When Sc on Hf's site next to Si on Hf's site in monoclinic HfO2 (space group P21/c) (charge -1, C1 symmetry, local vibrational mode: the highest of 2, mainly a stretch of O-Si) is calculated with DFT-r2SCAN (remark: its lab check passed, but had no case like this), the harm. freq. is 967 cm-1, the wavenumber ν̃ in the harmonic approximation (Si-30 replacing Si-28 on the defect's Si site) is 961 cm-1 and the harmonic vibrational frequency with ¹⁸O substituted for ¹⁶O at an O site 1.63 Å from the defect Si atom is 927 cm-1.

When the Hᵢ defect in tetragonal germanium oxide (charge +1, Cs symmetry, local vibrational mode: the 2nd highest of 4, a bend or wag of H across its bond to O) is calculated with PBEsol at r2SCAN's lattice, the harm. freq. is 1249 cm-1.

When the etch step (*O)3SiF + CHF3(g) → (*O)2SiF2 + *OCHF2 (CHF3 breaking the Si-O back bond) on α-cristobalite SiO2(101) with 4.9 single silanols per nm² (1.63 nm² cell) is calculated with HSE06-D3(BJ)//r2SCAN+rVV10 with a ωB97M-V cluster correction (remark: r2SCAN+rVV10 missed its lab check on barriers), the activation energy from the adsorbed state is 3.00 eV, the TS energy relative to isolated reactants is 2.70 eV, the Ea (reverse) is 2.26 eV and the ΔE‡_overall (maximum of Ej − Ei with state j after state i) is 3.00 eV.

When a threefold-coordinated Si atom (O_3≡Si•) near the interface of SiO₂ on Si(001) (model 4) (in the amorphous SiO₂, 3.8 Å away from interface 1) is calculated with HISS (remark: one site in one model; one charge is only metastable; the same calculation in HSE06 missed its lab check), the +1/0 trap level above the silicon valence band edge is 1.44 eV and the 0/-1 trap level above the silicon valence band edge is 2.53 eV.

We ran r2SCAN-D4//ωB97X-D3(BJ) on the gas-phase dissociative electron attachment e⁻ + Ti(allyl)Cl3 → Ti(allyl)Cl2⁻ + Cl (remark: not checked against measurements; a ground state's spin is unsure) and found that its thermodynamic threshold energy at 0 K is 2.38 eV.

When the gas-phase reaction SeH(OMe) → SeH2 + HCHO is calculated with ωB97M-V//PBE0-D3(BJ) (remark: not checked against measurements), the reaction enthalpy change, ΔH_rxn (298 K) is -18.3 kJ mol⁻¹, the ΔG (298 K, 1 bar) is -60 kJ mol⁻¹, the ΔG (500 K, 1 bar) is -88 kJ mol⁻¹ and the ΔG (700 K, 1 bar) is -115 kJ mol⁻¹.

We ran transition-state theory on optB88-vdW//r2SCAN+rVV10 on the reaction EtSH → SEt* + H* (by S-H scission; EtSH = ethanethiol) on bare (110) face of molybdenum (1.12 nm² supercell, gas pressure 10 Pa) (remark: r2SCAN+rVV10 missed its lab check on sticking probabilities; with estimated vibrations) and found that its log10 of the net rate per site in s⁻¹ at 150 °C, ignoring competing reactions is 4.5, its log10 of the net rate per site in s⁻¹ at 250 °C, ignoring competing reactions is 4.5, its log10 of the net rate per site in s⁻¹ at 350 °C, ignoring competing reactions is 4.4 and its log10 of the net rate per site in s⁻¹ at 450 °C, ignoring competing reactions is 4.4.

We ran DFT-r2SCAN on an O atom (bonded to 2 In and 2 Zn; 3.63 Å from the defect) at an O vacancy holding two H (charge 0; as two H on metals; the missing O was bonded to 2 In and 2 Zn; nearest metals Zn at 1.9 Å, Zn at 2.3 Å, In at 2.4 Å, In at 2.6 Å and Zn at 2.7 Å) in amorphous In-Zn oxide (In:Zn = 1:3) (remark: such values missed their lab check; a learned potential made the glass; includes a lasting rearrangement of the glass) and found that its C_Q(¹⁷O) is -1.35 MHz and its electric-field-gradient (EFG) asymmetry η is 0.66.

When atomic sulfur adsorbed on suspended monolayer 2H-WS₂ subjected to 4% equibiaxial tension is calculated with DFT-HSE06 (remark: not checked against measurements), the binding energy of the free neutral atom to the sheet (positive if bound) is 1.59 eV.

When an O atom (neighbours Ga at 1.85 Å (which has 4 O), In at 2.05 Å (5 O), Zn at 2.09 Å (5 O); 2.68 Å from the defect) at an O vacancy (charge +2; the missing O was bonded to 1 In, 1 Ga and 1 Zn; nearest metals Ga at 2.3 Å, In at 2.5 Å, Zn at 2.7 Å, Ga at 2.7 Å and Ga at 3.2 Å) in non-crystalline InGaZnO₄ is calculated with r2SCAN with a full core hole (remark: such values missed their lab check; a learned potential made the glass), the chemical shift of the O K absorption edge onset vs. the same atom with the defect absent is -0.40 eV and the O K-edge XAS spectral centroid relative to that of the same atom in the absence of the defect is 0.10 eV.

When an In atom (bonded to 3 O at 2.11 to 2.31 Å and 1 Al at 2.87 Å; 2.0 Å from the defect's centre; 0.9 Å into the amorphous InGaZnO4 from the interface) at an O vacancy (charge 0; 0.4 Å into the amorphous Al2O3 from the interface) in a stack of amorphous InGaZnO₄ capped with amorphous Al₂O₃ is calculated with PBEsol ΔSCF on HSE06 geometries (remark: atoms' shifts narrowly missed their lab check; one small model of the interface; includes a wider rearrangement of the stack), the In 3d binding energy shift relative to the average inside the defect-free amorphous InGaZnO₄ is -0.14 eV, the In 3d binding energy shift due to initial-state effects, relative to the line averaged over the interior of the amorphous InGaZnO₄ before the defect is introduced is 0.21 eV and the screening contribution to the In 3d binding-energy shift with respect to the average inside the a-InGaZnO₄ without the defect is -0.35 eV.

We ran rev-vdW-DF2 on the band of the Ge-H stretch of GeH bonded to three Si (one mode per cell) at the reacting site after the step AsH3(g) → AsH2* + H* (at neighbouring atoms of two dimers in one row (bare Si and bare Ge)) on clean, 2×1-reconstructed (001) face of silicon (2.4 nm² supercell) (remark: not checked against measurements; the product may have lower forms) and found that its surface-normal component of the infrared intensity per cell is 16 km/mol.

We ran r2SCAN+rVV10 on antipolar orthorhombic (Pbca) ZrO2 with Al on 6.25% of the cation sites and compensating vacancies on 1.56% of the O sites (clamped to the polar phase's (001) plane at -1% biaxial strain, in its own lowest orientation, one quasi-random Zr30Al2O63 cell) and found that its mean Bader net atomic charge on aluminum is 2.59 e, its mean Bader net atomic charge on zirconium is 2.69 e and its mean Bader net atomic charge on oxygen is -1.36 e.

When the reaction C11H19O2* + H* → Hthd at a full inhibitor layer of 2,2,6,6-tetramethyl-3,5-heptanedione (enol) (bound by Hthd + NH2* → C11H19O2* + NH3; 1.7 per nm²) on amorphous Si3N4 with 4.3 NH2 and 4.3 NH per nm² (1.16 nm² cell) is calculated with optB88-vdW//r2SCAN+rVV10 (remark: r2SCAN+rVV10 missed its lab check on layers' densities and losses; its edge-sharing tetrahedra may be unusually reactive; one patch of a glass that a learned potential made; the slab has a lower form), the reaction energy to the separated products is 4.15 eV.

We ran CCSD(T) with measured sublimation enthalpies on the reaction Rh(Me-amd)(CO)2(g) + N2H4(g) → Rh(s) + 4 HCN(g) + 2 CO(g) + 9/2 H2(g) (Me-amd: N,N'-dimethylacetamidinate) and found that its heat of reaction at 298 K (ΔH) is 4.44 eV.

We ran r2SCAN+rVV10//rev-vdW-DF2 on the reaction Ru(cod)* → Ru(cyclo[CCH2CH2CHCHCH2CH2CH])* + H* on Ru(0001) (cod: 1,5-cyclooctadiene) (remark: this method puts whole depositions too far uphill) and found that its ΔE of reaction with adsorbates at infinite separation is -0.56 eV.